DFT results

With rev-vdW-DF2, we obtain for 2H-MoS$_{2}$ a calculated density of 4.90 g cm⁻³ and an energy relative to competing phases of 5 meV per atom. Experiment gives it a density of 5 g/cm³ (C7 type, single crystal, X-ray density).